Q: What does RPBE//r2SCAN+rVV10 give for the reaction W(CO)6 → W(CO)5* + CO (neutral ligand's displacement) on α-cristobalite SiO<sub>2</sub>(101) terminated by 4.9 non-geminal single silanol groups per nm² (1.63 nm² cell) (remark: not checked against measurements)?
A: The E<sub>a</sub> (relative to the adsorbed state) is 1.40 eV, the relative energy of the transition state (zero = separated reactants) is 1.70 eV, the reverse reaction barrier relative to the adsorbed product state is 0.42 eV and the ΔE‡_overall, largest rise from any state to a subsequent one, desorption step included is 1.70 eV.

Task: estimate the r2SCAN+rVV10 result for the reaction SiH4(g) + H* → SiH3* + H2(g) (exchange with a surface group; the molecule's Si atom gives one of its own H atoms to the leaving group, and takes the surface's) at a surface Si atom on H-covered Si(001)-2×1, strained by −3.0% in its plane (2.22 nm² cell) (remark: not checked against measurements).
Answer: E<sub>a</sub> (relative to the adsorbed state) 2.35 eV, relative energy of the transition state (zero = separated reactants) 2.21 eV, reverse reaction barrier relative to the adsorbed product state 2.41 eV and ΔE‡_overall, largest rise from any state to a subsequent one, desorption step included 2.35 eV

Task: estimate the RPBE//r2SCAN+rVV10 result for the reaction SiHCl3(g) → SiHCl2* + Cl* (dissociative adsorption; SiHCl2 goes to the C atom and Cl to the Si atom) at two bonded surface atoms (bare Si and bare C) on otherwise H-terminated 4H-SiC(11-20) (1.07 nm² cell) (remark: r2SCAN+rVV10 missed its lab check on barriers).
Answer: E<sub>a</sub> (relative to the adsorbed state) 0.32 eV, relative energy of the transition state (zero = separated reactants) 0.60 eV, activation energy of the reverse reaction 1.50 eV and overall energy barrier (largest rise from any state to a later one) 0.60 eV

Task: estimate the HSE06-D3(BJ)//r2SCAN+rVV10 result for the reaction SiH4(g) → SiH3* + H* (dissociative adsorption) at two bonded surface atoms (bare Ge and bare Ge) on otherwise H-passivated Si(110) surface (1.25 nm² cell) (remark: r2SCAN+rVV10 missed its lab check on barriers).
Answer: E<sub>a</sub> (relative to the adsorbed state) 0.74 eV, relative energy of the transition state (zero = separated reactants) 0.31 eV, activation energy of the reverse reaction 2.16 eV and overall energy barrier (largest rise from any state to a later one) 0.74 eV